Computed values

the gas-phase reaction Ta(NEt)Et3 → Ta(NEt)Et2 + Et
functional: CCSD(T)//PBE0-D3(BJ)
bond dissociation energy at 298 K (as an enthalpy): 308.0 kJ/mol

gas-phase reaction NbF4Cl → NbF4 + Cl
functional: PBE0-D3(BJ)
remark: not checked against measurements
bond dissociation energy at 298 K (as an enthalpy): 351.9 kJ/mol
reaction entropy at 298 K and 1 bar: 138 J/(mol K)

gas-phase reaction SiCpH3 → SiCpH2 + H
functional: ωB97M-V//PBE0-D3(BJ)
bond dissociation energy at 298 K (as an enthalpy): 387.0 kJ/mol
reaction free energy at 298 K and 1 bar: 350 kJ/mol
reaction free energy at 500 K and 1 bar: 325 kJ/mol
reaction free energy at 700 K and 1 bar: 298 kJ/mol

the gas-phase reaction In(SiH3)Cl2 → In(SiH3)Cl + Cl
functional: PBE0-D3(BJ)
remark: not checked against measurements
bond dissociation energy at 298 K (as an enthalpy): 375.9 kJ/mol
reaction entropy at 298 K and 1 bar: 147 J/(mol K)

the gas-phase reaction LaCp2(OiPr) → LaCp2 + OiPr
functional: CCSD(T)//PBE0-D3(BJ)
remark: not checked against measurements; a large T1 diagnostic
bond dissociation energy at 298 K (as an enthalpy): 486.1 kJ/mol

the gas-phase reaction MnCl2 → MnCl + Cl
functional: r2SCAN-D4//PBE0-D3(BJ)
bond dissociation energy at 298 K (as an enthalpy): 439.6 kJ/mol

gas-phase reaction Rh(allyl)(chd) → Rh(chd) + allyl, chd: 1,3-cyclohexadiene
functional: r2SCAN-D4//PBE0-D3(BJ)
remark: not checked against measurements; a structure keeps a stray imaginary mode
bond dissociation energy at 298 K (as an enthalpy): 342.1 kJ/mol

the gas-phase reaction IrCl(cod) → IrCl + cod, cod: 1,5-cyclooctadiene
functional: ωB97M(2)//PBE0-D3(BJ)
remark: not checked against measurements; spin-orbit coupling is treated only roughly
bond dissociation energy at 298 K (as an enthalpy): 464.6 kJ/mol

gas-phase reaction SiCl(OH)3 → SiCl(OH)2 + OH
functional: PBE0-D3(BJ)
remark: not checked against measurements
bond dissociation energy at 298 K (as an enthalpy): 538.6 kJ/mol
reaction entropy at 298 K and 1 bar: 166 J/(mol K)

the gas-phase reaction Co(MeCp)(CO)2 → Co(CO)2 + MeCp
functional: r2SCAN-D4//PBE0-D3(BJ)
remark: not checked against measurements
bond dissociation energy at 298 K (as an enthalpy): 361.3 kJ/mol

gas-phase reaction InCl2(NHtBu) → InCl2 + NHtBu
functional: ωB97M-V//PBE0-D3(BJ)
remark: not checked against measurements
bond dissociation energy at 298 K (as an enthalpy): 267.7 kJ/mol
reaction free energy at 298 K and 1 bar: 213 kJ/mol
reaction free energy at 500 K and 1 bar: 173 kJ/mol
reaction free energy at 700 K and 1 bar: 134 kJ/mol

gas-phase reaction GeH3(iBu) → GeH3 + iBu
functional: r2SCAN-D4//PBE0-D3(BJ)
bond dissociation energy at 298 K (as an enthalpy): 286.6 kJ/mol

gas-phase reaction NbBr3 → NbBr2 + Br
functional: CCSD(T)//PBE0-D3(BJ)
remark: not checked against measurements
bond dissociation energy at 298 K (as an enthalpy): 350.4 kJ/mol

gas-phase reaction MoFCl4 → MoFCl3 + Cl
functional: PBE0-D3(BJ)
bond dissociation energy at 298 K (as an enthalpy): 205.6 kJ/mol
reaction entropy at 298 K and 1 bar: 142 J/(mol K)

gas-phase reaction NbCl4(OtBu) → NbCl4 + OtBu
functional: PBE0-D3(BJ)
remark: not checked against measurements
bond dissociation energy at 298 K (as an enthalpy): 321.2 kJ/mol
reaction entropy at 298 K and 1 bar: 183 J/(mol K)

gas-phase reaction Si(NMe2)3(OAc) → Si(NMe2)3 + OAc
functional: ωB97M-V//PBE0-D3(BJ)
remark: not checked against measurements
bond dissociation energy at 298 K (as an enthalpy): 536.6 kJ/mol
reaction free energy at 298 K and 1 bar: 474 kJ/mol
reaction free energy at 500 K and 1 bar: 431 kJ/mol
reaction free energy at 700 K and 1 bar: 389 kJ/mol